formula & symmetry & theory & result \\
\hline
Ca$_2$AuGa & Amm2, no. 38 & r2SCAN & orbital-resolved DOS at E$_F$ for Ca 3d (eV⁻¹ per Ca atom) 0.67; orbital-resolved DOS at E$_F$ for Au 5d (eV⁻¹ per Au atom) 0.093; orbital-resolved DOS at E$_F$ for Ga 4s (eV⁻¹ per Ga atom) 0.030; orbital-resolved DOS at E$_F$ for Ga 4p (eV⁻¹ per Ga atom) 1.15 \\
Fe9Ti7O24 & P1 & HSE06 & maximum magnitude of the atomic-sphere moment μ(Fe) 3.97 μ_B; maximum magnitude of the atomic-sphere moment μ(O) 0.12 μ_B \\
Cs$_3$Tl$_2$NpSe$_6$ & C2/m, no. 12 & r²SCAN+rVV10 & neptunium 5f occupation number per atom 3.9; centre of gravity of the occupied Np 5f states with respect to the Fermi energy -1.24 eV; selenium 4p occupation number per atom 4.7; centre of gravity of the occupied Se 4p states with respect to the Fermi energy -2.08 eV \\
La$_2$Pd$_3$AgGe$_4$ & P-4m2, no. 115 & r2SCAN & ΔE$_f$ -0.78 eV atom⁻¹ \\
YZr$_2$Ni$_9$ & P4/mmm, no. 123 & r2SCAN & color coordinate L* 83; redness (a*) 1; CIE b* 2; C* (CIELAB color) 3 \\
TiVMnCo & P4mm, no. 99 & r2SCAN & volume-normalized absorption cross section of a small nanosphere in water (400–700 nm) 7.0 μm²/μm³; volume-normalized absorption cross section of a small nanosphere in water (700–1350 nm) 3.0 μm²/μm³ \\
Ti$_3$Ge & Pmmn, no. 59 & r2SCAN & electric field gradient V$_{zz}$ at Ge 3.83 ×10²¹ V/m²; EFG asymmetry parameter η at the Ge site 0.81; absolute value of the nuclear quadrupole coupling constant of germanium 18.2 MHz; highest-frequency Ge NQR line 2.86 MHz \\
Nb6CP2 & C2/m & r2SCAN & color coordinate L* 79; redness (a*) 1; CIE b* 2; C* (CIELAB color) 2 \\
La$_2$PbTe & P4/mmm, no. 123 & r²SCAN+rVV10 & total DOS at the Fermi energy calculated with SOC 0.24 per eV per atom \\
CrI2Cl & C2/m & r²SCAN+U+rVV10 & average Bader volume of Cr 10.7 Å³; average Bader volume of I 41.9 Å³; average Bader volume of Cl 29.4 Å³ \\
YHfSbO$_6$ & P-31c, no. 163 & r2SCAN & effective mass of holes in the a–b plane 9.6 mₑ; c-axis hole effective mass 3.0 mₑ \\
MgUF$_6$ & Fm-3m, no. 225 & r²SCAN+U & shortest Mg–F bond length 1.98 Å; shortest U–F bond length 2.19 Å \\
Sc$_2$HfRh$_3$ & Cmmm, no. 65 & r2SCAN & density of states at the Fermi level 0.70 per eV per atom \\
Th2CuAuAl6 & P4mm & r2SCAN & mean net atomic charge of Th from Bader analysis 1.58 e; mean net atomic charge of Cu from Bader analysis -2.31 e; mean net atomic charge of Au from Bader analysis -3.24 e; mean net atomic charge of Al from Bader analysis 0.40 e \\
LiMnOTe & Pmma & r2SCAN & mean atomic volume 17.7 Å³ per atom \\
Ti$_6$NbSn & Amm2, no. 38 & r2SCAN & mean atomic volume 17.8 Å³ per atom \\
Bi$_2$NiTiO$_6$ & R3, no. 146 & r²SCAN+U & ΔE$_f$ -1.92 eV atom⁻¹ \\
KThCu$_2$P$_2$ & P-3m1, no. 164 & r2SCAN & potassium 3p occupation number per atom 6.0; centre of gravity of the occupied K 3p states with respect to the Fermi energy -15.05 eV; thorium 6d occupation number per atom 2.9; thorium 5f occupation number per atom 0.6; centre of gravity of the occupied Th 5f states with respect to the Fermi energy -2.48 eV; copper 3d occupation number per atom 9.7 \\
Ba$_4$SbTe$_2$I & P2/m, no. 10 & r²SCAN+rVV10 & average Bader volume of Ba 30.4 Å³; average Bader volume of Sb 60.8 Å³; average Bader volume of Te 57.1 Å³; average Bader volume of I 53.7 Å³ \\
U$_2$MnCo$_3$Si$_4$ & P-4m2, no. 115 & r2SCAN & mean atomic volume 14.8 Å³ per atom \\
Ca$_8$RhIn$_2$ & C2/m, no. 12 & r2SCAN & ΔE$_f$ -0.35 eV atom⁻¹ \\
CsTbS$_2$ & P6$_3$/mmc, no. 194 & r²SCAN+rVV10 & bulk/shear modulus ratio 1.69; compressional wave velocity 4.07 km s⁻¹; v$_t$ 2.34 km s⁻¹; average speed of sound 2.60 km s⁻¹; characteristic Debye temperature Θ 253 K; theoretical minimum κ$_L$ 0.52 W/(m K) \\
Ba$_2$LuInSe$_5$ & Cmc2$_1$, no. 36 & r2SCAN & r2SCAN E$_g$ w/o SOC 1.64 eV \\
Rb$_2$S$_2$ & Immm, no. 71 & r²SCAN+rVV10 shifted to the HSE06 gap & index of refraction along a at a wavelength of 589 nm 1.72; refractive index along the b axis at 589 nm 1.93; n$_c$(589 nm) 1.70 \\
AuScOSe & P2221 & r2SCAN & mean atomic volume 19.8 Å³ per atom \\
HfNiAuAl & P-3m1, no. 164 & r2SCAN & orbital-resolved DOS at E$_F$ for Hf 5d (eV⁻¹ per Hf atom) 0.74; orbital-resolved DOS at E$_F$ for Ni 3d (eV⁻¹ per Ni atom) 0.37; orbital-resolved DOS at E$_F$ for Au 5d (eV⁻¹ per Au atom) 0.15; orbital-resolved DOS at E$_F$ for Al 3p (eV⁻¹ per Al atom) 0.31 \\
TlMgGaF$_6$ & Imma, no. 74 & r²SCAN shifted to the HSE06 gap & optical absorption edge at 1 μm⁻¹ (direct transitions only) 6.73 eV; calculated absorption onset relative to the band gap 0.02 eV; optical absorption edge at 10 μm⁻¹ (direct transitions only) 6.75 eV; direct absorption coefficient at 589 nm 0.00 per μm; ideal solar cell efficiency η (thickness L = 0.5 μm, direct absorption) 0.0 % \\
Li2CoCl4 & P2/m & HSE06 & calculated E$_g$^dir 4.41 eV \\
struvite-type KMgAsO$_4$·6H$_2$O & - & r²SCAN+rVV10 & m$_e$* along a 0.51 mₑ; electron mass parallel to the c-axis 0.52 mₑ; electron effective mass along the b axis 0.54 mₑ \\
CaZn3V4O12 & P-1 & r²SCAN+U & energy above the convex hull 67 meV atom⁻¹; crystal density 5.28 g/cm3 \\
NbMn$_2$Pt$_9$ & P4/mmm, no. 123 & r2SCAN & mean atomic volume 15.2 Å³ per atom \\
Y$_2$CoB$_{10}$ & Pbam, no. 55 & r2SCAN & orbital-resolved DOS at E$_F$ for Y 4d (eV⁻¹ per Y atom) 0.36; orbital-resolved DOS at E$_F$ for Co 3d (eV⁻¹ per Co atom) 0.64; orbital-resolved DOS at E$_F$ for B 2p (eV⁻¹ per B atom) 0.092 \\